{"compound": "Cu2Al3", "space_group": "No. 139", "system": "(101) surface plane, 5.4 Å thick film", "method": "GGA-PBEsol", "mean density of states in a window of roughly ±0.2 eV centred on E_F [states/eV per atom]": 0.482}
{"compound": "MoReS2Te2", "space_group": "No. 44", "system": "substitutional niobium impurity at the molybdenum site (Nb(Mo)), sublattice concentration 1/4", "method": "r²SCAN", "substitutional energy [eV]": -0.53}
{"compound": "Cd3InGaGeO8", "space_group": "No. 8", "method": "r²SCAN", "electron effective mass m* [mₑ]": 0.21}
{"compound": "InGaAl2O6", "space_group": "R3", "method": "GGA-PBEsol", "maximum zone-centre vibrational frequency of the computational cell [cm-1]": 689.8, "mixing enthalpy with respect to R3c GaAlO3 and R3c InAlO3 [meV/atom]": 15.97}
{"compound": "dhcp Co", "system": "(0001) surface plane, 9.9 Å thick film", "method": "GGA-PBEsol", "surface energy σ [J/m^2]": 2.48, "experimental value": "Co (phase not stated): mean surface energy 2.282 J/m² (high temperature, printed temperature unit doubtful)"}
{"compound": "TiVO4", "space_group": "No. 113", "method": "MACE-MPA-0 (machine-learned potential)", "minimum optical phonon frequency ω_min at the Γ point (imaginary modes negative) [cm-1]": 17.15}
{"compound": "HfNbAlC", "space_group": "No. 164", "method": "GGA-PBE", "mean density of states in a window of roughly ±0.2 eV centred on E_F [states/eV per atom]": 0.319}
{"compound": "HfZrTiN3", "space_group": "No. 44", "method": "GGA-PBE", "average volume per atom [Å3/atom]": 11.2}